DFT results

compound  symmetry  method  remark  result
Y₄SeS₂  R-3m  DFT-PBEsol  -  softest optical mode frequency at q = 0 (negative if unstable) 65.74 cm⁻¹
Al2TeSe4  I4/m  PET-OMat-S (machine-learned potential)  -  softest optical mode frequency at q = 0 (negative if unstable) 98.31 cm⁻¹
Cu₅Au₄Ni  P4/mmm  EAM (force field)  -  softest optical mode frequency at q = 0 (negative if unstable) 36.96 cm⁻¹
ordered Hf₀.₈Zr₀.₂C  I4/mmm  PET-OMat-S (machine-learned potential)  -  softest optical mode frequency at q = 0 (negative if unstable) 86.50 cm⁻¹
TaLaN₂O  Pmc2₁  DFT-PBEsol  -  softest optical mode frequency at q = 0 (negative if unstable) 74.89 cm⁻¹
MgCuP  F-43m  DFT-PBEsol  -  softest optical mode frequency at q = 0 (negative if unstable) 134.4 cm⁻¹; double refraction (ne − no) 0.000
Sn₅In₄  C2/m  PET-MAD-S 1.6 (machine-learned potential)  doubtful: it relaxed to a cell whose proportions differ from the given one's by over 8%  softest optical mode frequency at q = 0 (negative if unstable) 21.56 cm⁻¹
Y₂Fe₂CSn₂  C2/m  DFT-PBEsol  -  softest optical mode frequency at q = 0 (negative if unstable) 84.19 cm⁻¹
Al₄NiRh₂  R-3m  SevenNet-l3i5 (machine-learned potential)  -  softest optical mode frequency at q = 0 (negative if unstable) 86.41 cm⁻¹
Sc₅As₄Se  I4/m  PET-OMat-S (machine-learned potential)  -  softest optical mode frequency at q = 0 (negative if unstable) 105.0 cm⁻¹
TiTa2NbC4  I-4m2  PET-OMat-S (machine-learned potential)  -  softest optical mode frequency at q = 0 (negative if unstable) 139.3 cm⁻¹
BaAgF5  P-1  DFT-PBEsol  -  softest optical mode frequency at q = 0 (negative if unstable) 54.19 cm⁻¹